[Tersoff (force field)] SiC2 in P-3m1, +0.5% (0001) biaxial strain: lowest optical-branch frequency at the BZ center (negative for an imaginary mode) = 267.3 1/cm
[GGA-PBE] magnesite (MgCO3), +3% (0001) biaxial strain: lowest optical-branch frequency at the BZ center (negative for an imaginary mode) = 191.4 1/cm, average high-frequency dielectric constant = 2.744, long-wavelength refractive index n_∞ averaged over polarisation directions = 1.656, birefringence (n_e − n_o) = -0.208 [experiment: unstrained MgCO3 (magnesite, R-3c): refractive index = 1.65 (at 589 nm, mean of the principal indices), size of the birefringence = 0.191 (at 589 nm, uniaxial negative)]
[r²SCAN] cubic WO3: lowest optical-branch frequency at the BZ center (negative for an imaginary mode) = -267.4 1/cm
[GGA-PBE] YAlO3 in I4/mcm: lowest optical-branch frequency at the BZ center (negative for an imaginary mode) = -174.5 1/cm
[GGA-PBEsol] Ta3Si in Pm-3n, constrained to the V3Si lattice: lowest optical-branch frequency at the BZ center (negative for an imaginary mode) = 117.9 1/cm
[MACE-MPA-0 (machine-learned potential)] Cs2Sn2Cl3Br3 in Cm: lowest optical-branch frequency at the BZ center (negative for an imaginary mode) = 23.38 1/cm
[GGA-PBE] WS2, atomically thin sheet, isotropic in-plane strain of +0.8%: lowest optical-branch frequency at the BZ center (negative for an imaginary mode) = 284.9 1/cm
[PET-MAD-S 1.6 (machine-learned potential)] TaNb2ZrN4 in R3m: lowest optical-branch frequency at the BZ center (negative for an imaginary mode) = 92.59 1/cm
[MACE-MPA-0 (machine-learned potential)] Ca2TiSnO6 in Pmm2: lowest optical-branch frequency at the BZ center (negative for an imaginary mode) = 55.00 1/cm
[r²SCAN] GeTi3O8 in P312, -3% strain applied along the [0001] axis: lowest optical-branch frequency at the BZ center (negative for an imaginary mode) = -63.21 1/cm
[PW91] zinc-blende GaN, biaxially strained by +2.4% in the (110) plane, cell otherwise fixed: lowest optical-branch frequency at the BZ center (negative for an imaginary mode) = 504.4 1/cm
[PET-MAD-S 1.6 (machine-learned potential)] HgHF in F-43m: lowest optical-branch frequency at the BZ center (negative for an imaginary mode) = -377.5 1/cm
[MACE-MPA-0+D3(BJ) (machine-learned potential)] Ga2AlN3 in P3m1, +4.5% (0001) biaxial strain: lowest optical-branch frequency at the BZ center (negative for an imaginary mode) = 118.2 1/cm
[Stillinger-Weber (force field)] CdHgTe2 in P-4m2, +1% uniaxial strain along [100]: lowest optical-branch frequency at the BZ center (negative for an imaginary mode) = 63.63 1/cm
[SevenNet-l3i5 (machine-learned potential)] ScBiFe2O6 in R3: lowest optical-branch frequency at the BZ center (negative for an imaginary mode) = 114.5 1/cm
[MACE-MPA-0 (machine-learned potential)] SrCaRu2O6 in I-42m: lowest optical-branch frequency at the BZ center (negative for an imaginary mode) = -123.3 1/cm
[PBE+D3(BJ)] CuSnO2 in I4mm: lowest optical-branch frequency at the BZ center (negative for an imaginary mode) = 158.6 1/cm
[PET-OMat-S (machine-learned potential)] Fe2Ru3Ni3 in Pmmm: lowest optical-branch frequency at the BZ center (negative for an imaginary mode) = 123.8 1/cm
[optB88-vdW] TaSi in P63/mmc: lowest optical-branch frequency at the BZ center (negative for an imaginary mode) = 64.73 1/cm
[GGA-PBE] GeSn2N4 in I-42d, at a pressure of 8 GPa: lowest optical-branch frequency at the BZ center (negative for an imaginary mode) = 87.86 1/cm
[GGA-PBEsol] MgZnO2 in P3m1, +2% (11-20) biaxial strain: lowest optical-branch frequency at the BZ center (negative for an imaginary mode) = 127.5 1/cm, average high-frequency dielectric constant = 3.840
[SevenNet-0 (machine-learned potential)] Y2TaNbO8 in P2: lowest optical-branch frequency at the BZ center (negative for an imaginary mode) = 110.2 1/cm
[GGA-PBE] MgCd2SSe2 in Imm2, -3.6% (001) biaxial strain: lowest optical-branch frequency at the BZ center (negative for an imaginary mode) = 39.18 1/cm
[MACE-MPA-0 (machine-learned potential)] La3Y3TaNbS14 in P1: lowest optical-branch frequency at the BZ center (negative for an imaginary mode) = 36.44 1/cm
[GGA-PBE] cotunnite-type SrH2 in Pnma, biaxially strained by -3.6% in the (001) plane, cell otherwise fixed: lowest optical-branch frequency at the BZ center (negative for an imaginary mode) = 82.03 1/cm, average high-frequency dielectric constant = 4.187, long-wavelength refractive index n_∞ averaged over polarisation directions = 2.046
[GGA-PBEsol] Mg2LaTaO6 in P4/mmm: lowest optical-branch frequency at the BZ center (negative for an imaginary mode) = -335.6 1/cm
[GGA-PBEsol] Sn2HfZrO6 in P4/mmm: lowest optical-branch frequency at the BZ center (negative for an imaginary mode) = -180.7 1/cm
[DFT-LDA] ZnCd3Te4 in P-43m, -3.6% strain applied along the [110] axis: lowest optical-branch frequency at the BZ center (negative for an imaginary mode) = 33.66 1/cm
[PET-OMat-S (machine-learned potential)] Fe3AlC in Pm-3m, constrained to the Ti3AlC lattice: lowest optical-branch frequency at the BZ center (negative for an imaginary mode) = 71.83 1/cm
[GGA-PBE] Cd3ZnS4 in P3m1, on the lattice of Cd3ZnSe4: lowest optical-branch frequency at the BZ center (negative for an imaginary mode) = 36.53 1/cm
[GGA-PBEsol] GeSi2O6 in C2, +3% shear strain between [010] and [100]: lowest optical-branch frequency at the BZ center (negative for an imaginary mode) = 116.6 1/cm
[SevenNet-0 (machine-learned potential)] BaRhAgIn2 in I4mm (remark: doubtful: it relaxed to a cell whose proportions differ from the given one's by over 8%): lowest optical-branch frequency at the BZ center (negative for an imaginary mode) = 50.37 1/cm